Calculated properties

LAK on r2SCAN geometries run on InGaZnO4 in a low-density amorphous state at 5.53 g/cm³, Ga atom (bonded to 4 O; 3.38 Å from the defect) at an O vacancy holding two H (charge 0; as two H on metals; the missing O was bonded to 1 Ga and 2 Zn; nearest metals Zn at 1.7 Å, Ga at 2.2 Å, Zn at 2.6 Å, Zn at 3.3 Å and Ga at 3.7 Å) (remark: such values missed their lab check; a learned potential made the glass; includes a lasting rearrangement of the glass; the sign means little, as η is near 1) finished: ⁷¹Ga NMR quadrupolar coupling parameter C_Q = 17.0 MHz